Simulation summary

When Mg3Si4(BF4)6F16 (P-3, No. 147) (gap: G0W0, wavelength: 150, thickness: 500) is calculated with an independent-particle absorption spectrum (r2SCAN, shifted to G0W0's gap), the calculated blueshift of the optical absorption onset from the electronic band gap is 0.33 eV, the refractive index at 150 nm is 1.30 and the birefringence at 150 nm is 0.002.
When monoclinic Y2O3 (C2/m) (gap: HSE06, wavelength: 420, thickness: 500) is calculated with an independent-particle absorption spectrum (r2SCAN, shifted to HSE06's gap), the calculated blueshift of the optical absorption onset from the electronic band gap is 0.35 eV, the refractive index at 420 nm is 2.01 and the birefringence at 420 nm is 0.044. Experimentally, Y2O3 (C2/m) has a refractive index of 1.97 (B, at 589 nm).
When Li3Mo4O5N3 (C2/m, No. 12) (gap: HSE06, wavelength: 589, thickness: 500) is calculated with an independent-particle absorption spectrum (r2SCAN, shifted to HSE06's gap), the calculated blueshift of the optical absorption onset from the electronic band gap is 0.80 eV, the refractive index at 589 nm is 3.60 and the birefringence at 589 nm is 1.693.